crystal	space group	case	theory	remark	defect formation energy [eV]
TiRhPdCu	Pmmm	Ti$_\text{Cu}^{0}$ defect, 32-atom cell, from the pure elements	SOGGA11	doubtful: it includes the strain energy of another functional's geometry	0.41
Mg$_2$Cd$_3$S$_4$Te	R3m	V$_\text{Mg}^{0}$ defect (next to 1 S and 3 Te), 40-atom cell, from the pure elements	r2SCAN+D3(BJ)-ATM	doubtful	3.75
Mg$_3$Zn$_4$S$_7$	Cm	F$_\text{i}^{0}$ defect, 42-atom cell, from the pure elements	r2SCAN+rVV10	-	-2.28
Hf$_6$ZrN$_7$	C2/m	H$_\text{i}^{0}$ defect, 42-atom cell, from the pure elements	r²SCAN	-	1.28